First-principles data

formula; method; E_form [eV/atom]; experiment
CaC2-type LuC2; r²SCAN+rVV10; -0.34; formation enthalpy -117 kJ/mol (298 K)